Calculated properties

crystal; symmetry; case; theory; remark; result
Mo3Ta(101) surface; P4/nmm, tetragonal; 9.2 Å thick film; r2SCAN+SOC; -; workfunction 3.8 eV
TaVCrC2; R3m; Si substituting for C (next to 3 Ta and 3 V), 1 in 14; PBEsol; -; electronic density of states near the Fermi level (within about 0.4 eV) 0.626 states/eV per atom
Pt2GeSi; Pmma; Ga substituting for Ge, 12.5% Ga; PBEsol; -; "length of lattice vector a 4.887 Å; lattice constant b 4.889 Å; c 5.017 Å; average distance from the dopant site to its 6 nearest neighbors 2.562 Å; per-atom volume change ΔV/V0 -0.330 %"
PdBaO3(10-10) surface; P63mc, hexagonal; 19.6 Å thick film; HSE06; -; calculated direct band gap 3.485 eV
SnZnCoRh(110) surface; F-43m, cubic; 6.4 Å thick film; HSE06; doubtful; workfunction 4.5 eV
AlGa2In4P7; R3m, rhombohedral; magnesium replacing indium (site 3 of 4), 1/12 substitution; HSE06; -; ΔE_sub 0.5 eV
Pt3TiCa2Si4; P-4m2, tetragonal; neutral platinum vacancy (4-fold site), 30 atoms per supercell, pure elements as reference; HSE06; doubtful: it includes the strain energy of another functional's geometry; energy of formation 3.9 eV
Mo2V2S3Te5; P3m1; -; rVV10; -; "electronic density of states near the Fermi level (within about 0.4 eV) 0.367 states/eV per atom; DOS spin polarization near EF -17.06 %; largest local magnetic moment (spin contribution) 0.897 μB"
La4SrSe5; I4/mmm, tetragonal; -; PET-OMat-S (machine-learned potential); -; lowest optical phonon frequency at Γ (imaginary shown as negative) 33.80 cm^-1
SnGaHf4N2; P-6m2, hexagonal; -; r²SCAN; -; "length of lattice vector a 3.225 Å; c 14.18 Å"
Zr3TiMoC5; Cm; neutral C vacancy (site 2 of 5), 30-atom cell, from the pure elements; PBEsol; -; energy of formation 0.8 eV
fluorite-type In2Au; -; -; OFR2; -; electronic density of states near the Fermi level (within about 0.4 eV) 0.338 states/eV per atom
MoW5V6; Immm, orthorhombic; -; r²SCAN; -; calculated VBM–CBM gap 0.0 eV
Zn3V2O8; R-3m; -; HISS; -; Debye temperature derived from elastic moduli 500.7 K
SnMg3SrN4(010) surface; Cm, monoclinic; 3.4 Å thick film; PET-OMAD-S (machine-learned potential); -; specific surface energy 1.3 J/m^2
MnSc2TeO8; Cmmm, orthorhombic; niobium replacing tellurium, 1/4 substitution; HSE06; -; "calculated widest DOS gap near the Fermi level EF 1.847 eV; calculated E_gap (HOMO-LUMO) 0.038 eV; total magnetic moment per cell 11 μB; largest local magnetic moment (spin contribution) 2.759 μB"
A15 AlNb3; -; magnesium replacing aluminum, 1/16 substitution; r2SCAN+rVV10; -; ΔE_sub 1.9 eV
In4GaN5; I-4; Si substituting for N (next to 4 In), 1 in 15; SCAN+rVV10; -; "total magnetic moment per cell 1.074 μB; largest local magnetic moment (spin contribution) 0.165 μB"
B7P4AsSb2; Cm, monoclinic; neutral phosphorus vacancy (site 2 of 4), 28 atoms per supercell, pure elements as reference; r²SCAN; doubtful: the cell, or its vacuum, may be too small for this result; energy of formation 5.9 eV
BiIrTh(110) surface; F-43m, cubic; 12.0 Å thick film; HISS; -; calculated direct band gap 0.160 eV
CuNiYLa(110) surface; F-43m, cubic; 9.8 Å thick film; r²SCAN; -; "avg. NN distance rNN 2.711 Å; film thickness (nucleus to nucleus) 8.107 Å; shortest interatomic distance 2.603 Å"
Pb2MgSSe2(11-20) surface; P3m1, trigonal; 10.2 Å thick film; sX-LDA; -; calculated direct band gap 1.775 eV
Ba2Pt2Ga2SnPbGe2; C2; -; PBEsol; -; bulk modulus B 72 GPa
Ru2SrGe2(001) surface; Fddd, orthorhombic; 9.7 Å thick film; r²SCAN; -; workfunction 3.3 eV
ZnNi2Co; I4/mmm, tetragonal; -; PBEsol+DMFT; -; "largest persistent d-electron local moment in the paramagnet 1.149 μB; largest instantaneous d-shell moment m_inst 1.645 μB"
TeP2O6ClF; P3, trigonal; -; HLE16; doubtful; average electron effective mass 3.14 mₑ
Au2Nb3; -; (110) slab, around 10 angstroms thick, outermost niobium swapped out for titanium; HSE06; -; calculated VBM–CBM gap 0.0 eV
ordered In0.125Ga0.875Te0.25Se0.75; P1, triclinic; sulfur replacing tellurium (next to 1 Ga and 2 In), 1/4 substitution; HSE06+D3(BJ); -; "calculated widest DOS gap near the Fermi level EF 1.168 eV; calculated E_gap (HOMO-LUMO) 1.168 eV"
Ge3SiC; C2/m, monoclinic; -; GFN1-xTB (tight binding); -; electronic density of states near the Fermi level (within about 0.4 eV) 0.126 states/eV per atom
Au3Ag5O8; P-1, triclinic; -; MACE-MPA-0 (machine-learned potential); -; "polycrystalline transverse sound velocity 1.478 km s⁻¹; Debye temperature derived from elastic moduli 196.8 K"
TiZnN2; Pna21, orthorhombic; -; HSE06; -; volume 12 Å³ per atom
GaAlBP3; P3m1; neutral Al-on-B antisite, 54-atom cell; HSE06; -; "calculated widest DOS gap near the Fermi level EF 1.625 eV; calculated E_gap (HOMO-LUMO) 1.625 eV"